Calculated properties

Q: What does ωB97X-D3(BJ) give for the gas-phase insertion Ti(N(CH3)2)2Cl2 + SiCl2 → Ti(N(CH3)2)2(SiCl3)Cl?
A: The length of the first reactant's titanium–chlorine bond undergoing reaction is 2.23 angstrom, the Mayer bond order (MBO) of the reactive Ti–Cl bond in the first reactant is 1.03 and the atomic charge of Ti in the first reactant from Hirshfeld population analysis is 0.45 e.

Task: estimate the ωB97X-D3(BJ) result for an intermediate of the gas-phase abstraction Ti(N(CH3)2)2Cl2 + H → Ti(N(CH3)2)2Cl + HCl (doublet, with both the old and the new bonds, off the path).
Answer: scissile Ti–Cl bond distance 2.56 angstrom, MBO(Ti–Cl) for the bond broken during the reaction 0.43, hydrogen–chlorine distance for the bond that the reaction forms 1.37 angstrom and H–Cl Mayer BO (bond made in the reaction) 0.72

Q: What does ωB97X-D3(BJ) give for the reactant adduct of the vapor-phase abstraction step TiCl4 + GeH3 → TiCl3 + GeH3Cl (doublet)?
A: The scissile Ti–Cl bond distance is 2.16 angstrom, the MBO(Ti–Cl) for the bond broken during the reaction is 1.18, the germanium–chlorine distance for the bond that the reaction forms is 3.64 angstrom and the Ge–Cl Mayer BO (bond made in the reaction) is 0.00.